Calculated properties

1. tetragonal Rb2MnI4 (I4/mmm): DFT (LDA) cell volume per atom 39.2 A^3/atom
2. orthorhombic Ti2TaAl3 (Cmmm): r²SCAN+SOC average DOS within approximately ±0.2 eV of the Fermi level 0.599 states/eV per atom
3. tetragonal LaPdGeO (P4/nmm): DFT-r2SCAN volumetric mass density 7.645 g cm⁻³, average nearest-neighbour interatomic distance 2.177 Å, cell length a 4.193 Å, c 8.251 Å, mean first-shell distance at the O site 1.963 Å
4. monoclinic Zr2SnPtSe4Te4 (Cm): rVV10 average DOS within approximately ±0.4 eV of the Fermi level 0.269 states/eV per atom, G_VRH 15.19 GPa, VRH-averaged elastic modulus E 39.10 GPa, Γ-point frequency of the computational cell's topmost phonon branch 233.8 cm-1, excess enthalpy over a mechanical mixture of Pm ZrPtSe2Te2 and Pm ZrSnSe2Te2 14.45 meV atom⁻¹, Poisson's ratio νH in the Hill approximation 0.287